Calculations on the etch step (*O)SiF3 + Cl(g) → *O• + SiClF3(g) (Cl• breaking the last Si-O back bond, from the Si side; once the site has reacted with 2 HF) on non-crystalline SiO2 with 4.1 F atoms per square nanometre (at a site where one Si atom starts bonded to F at 1.56, F at 1.57, F at 1.57, O at 1.60 Å, 1.45 nm² cell) with RPBE//r²SCAN+rVV10 (remark: not checked against measurements; one patch of a glass that a learned potential made; one site of one small amorphous model; the surface is metastable, as it has a lower form) yield a reaction energy of the product desorption step of -0.35 eV.